DFT results

crystal	space group	method	remark	E_mix (ref. Be3MnCoZn3 and Be3FeCoZn3, both P-4m2) [meV per atom]
Be6MnFeCo2Zn6	No. 121	DFT (PBE)	doubtful: it includes the strain energy of another functional's geometry	-2.178